Simulation summary

Compound	Case	Functional	TS bond length of the new H-Cl bond [Å]	Saddle-point distance R(As···H) of the bond broken in the reaction [Å]	Saddle-point distance R(In···Cl) of the bond broken in the reaction [Å]	Lower bound on the imaginary frequency of the transition state [cm^-1]
otherwise clean InP(001)(2×4) terminated by heterodimers	reaction AsH2C(CH3)3(g) + Cl* → AsHC(CH3)3* + HCl(g) (exchange with a surface group; the molecule's H atom bonds to the surface group's Cl atom, and the rest of the molecule stays on the surface) at a surface In atom, a neighbouring P bears H, 2.77 nm² cell	r²SCAN+rVV10	1.50	1.92	2.77	215